Computed values

CCSD(T)//ωB97X-D3(BJ) predicts that bond scission in a free Rh(SiH3)(CO) molecule to form Rh(SiH3) and CO (remark: not checked against measurements; some of this molecule's thresholds have a large triples correction) has a ΔE_diss(0 K) of 2.27 eV.
HSE06 on r2SCAN+rVV10 geometries gives Ga0.75Sc0.25N in the NaCl (B1) structure containing 2.08% lutetium on the metal sites (stress-free, one quasi-random Ga35Sc12LuN48 cell) (remark: this method missed its lab check) a calculated VBM–CBM gap (counting any defect levels) of 2.63 eV.
r2SCAN+rVV10 predicts that an unsupported (0001) slab of corundum-type α-Al2O3 (space group R-3c) containing 7 cation layers (indexed on a 4.8 × 4.8 × 13.0 Å cell, 2×2 cell, bare) (remark: not checked against measurements; the k-mesh can miss a band edge) has an E_vac − E_CBM(bulk) averaged over both faces of -0.42 eV.
PBEsol + a wind-force scattering model gives the vacancy-mediated W self-diffusion jump in W5Si3 (space group I4/mcm, no. 140) (2.47 Å jump with fractional vector 0, 0, -0.5, from the 4b W site to an equivalent one) (remark: the same calculation in r2SCAN missed its lab check; its sign is often wrong in transition metals) a wind effective valence times resistivity, K, with the current parallel to the atomic jump (negative sign for a wind force along the electron flow) of -174 micro-ohm cm.